Computed values

Lu2BiAlO6 (space group I4/m) | DFT-PBEsol | volume: 12.5 Å³/atom
MnFe3 (space group C2/m), -1% biaxial strain in the (001) plane | PET-OMat-S (machine-learned potential) | volume: 10.8 Å³/atom
GeSi9 (space group R3m), -1.5% biaxial strain in the (0001) plane | DFT (LDA) | volume: 19.6 Å³/atom
Zn4S3Se (space group P3m1) | Stillinger-Weber (force field) | volume: 20.6 Å³/atom